Computed values

[r2SCAN+rVV10] XeF2 adsorbed on amorphous HfO2 with 6.7 F per nm², coverage 0.84 per nm², intact (remark: one small patch, and a learned potential made the glass; the surface is metastable, as it has a lower form; at best metastable, as a reacted form is lower in r2SCAN+rVV10): minimum F-Hf distance between adsorbate F and surface Hf = 2.19 angstrom, largest change in Xe–F bond distance upon adsorption = 0.105 angstrom